crystal & symmetry & system & method & remark & result \\
\hline
tetragonal AuIn2SbTe2 & I-4m2, no. 119 & - & PBEsol & - & bulk modulus 47 GPa \\
tetragonal AgSc2AsSe2 & I-4m2, no. 119 & uniaxial strain ∥ [100]: +2% & WC & - & calculated smallest direct gap 1.435 eV \\
Mg3Te2Se & Immm & - & r2SCAN+SOC & - & volume 24 Å³ per atom \\
trigonal Sn2TiTe6 & P-3m1, no. 164 & - & rVV10 & - & density of states within about 0.2 eV of the Fermi level 0.670 states/eV per atom; shear modulus (Hill average) 10.64 GPa; Young's modulus (Hill average) 28.76 GPa; elastic constant C11 60.17 GPa; elastic constant C12 24.42 GPa; elastic constant C13 21.88 GPa \\
orthorhombic BaMn2Pb2 & Fmmm, no. 69 & - & PBEsol+DMFT & - & largest lasting moment of a d shell in the paramagnet 3.701 μB; largest instantaneous moment of a d shell 3.802 μB \\
tetragonal MgYPt2 & P4/mmm, no. 123 & - & r2SCAN+SOC & - & formation energy -1.0 eV per atom \\
trigonal ordered Rb0.5Li0.5AgTe & P-3m1, no. 164 & - & vdW-DF3-opt2 & - & volume 27 Å³ per atom \\
AcRhH6 & R-3m & -2% biaxial strain in the (0001) plane & PET-OMat-S+D3(BJ) (machine-learned potential) & without LO-TO splitting & highest zone-center phonon 1961 cm⁻¹ \\
orthorhombic TiIr & Cmmm, no. 65 & +0.75% (001) biaxial strain & r2SCAN & - & lattice constant a 5.982 Å; lattice constant b 6.894 Å; lattice constant c 2.909 Å; density 13.29 g/cm³; mean distance to the nearest neighbour 2.664 Å; shortest distance from Ir to its first shell of neighbours 2.664 Å \\
monoclinic ordered Hf0.25Zr0.75Se0.25Te1.75 & Pm, no. 6 & - & r2SCAN+D3(BJ) & - & lattice constant a 6.841 Å; lattice constant b 3.959 Å; lattice constant c 13.41 Å; density 6.513 g/cm³; mean distance to the nearest neighbour 2.838 Å; β of the conventional cell 90.15 ° \\
ZrTiSe2S2 & P2/m & - & rVV10 & doubtful: the cell and its end members may not have kept one structure & energy of mixing from ZrTiS4 and ZrTiSe4 in the P2/m structure 11.17 meV/atom \\
tetragonal ordered Zn0.25Cd0.75S & I-42m, no. 121 & - & r2SCAN & - & density 4.633 g/cm³; mean distance to the nearest neighbour 2.420 Å; lattice constant a 5.758 Å; lattice constant c 11.47 Å; mean distance from the Zn site to its 4 nearest neighbours 2.346 Å \\